Simulation summary

Formula, System, Theory, Remark, Shortest bond from adsorbate N to surface Hf [Å], Shortest bond from adsorbate N to surface O [Å]
atomic N adsorbed on bare monoclinic HfO2(001), coverage 0.95 per nm², r2SCAN+rVV10, "the surface is metastable, as it has a lower form; a bond of the surface opens", 2.23, 1.37